Simulation summary

Formula & Symmetry & System & Theory & Remark & Result \\
\hline
cubic TeSnO4 & No. 198 & - & DFT (LDA) & doubtful: it includes the strain energy of another functional's geometry & energy of formation -1.2 eV/atom \\
KBiSSe & R3m & - & GW (G0W0 from HSE06) & - & calculated smallest direct gap 2.611 eV \\
tetragonal BaGaAlSe4 & No. 125 & -1.5% biaxial strain in the (001) plane & DFT-PBEsol & without LO-TO splitting & top optical phonon 390 cm-1 \\
monoclinic Fr2Rb2Cu3AgTe4 & No. 8 & - & PET-MAD-S 1.6 (machine-learned potential) & - & energy of formation -0.7 eV/atom \\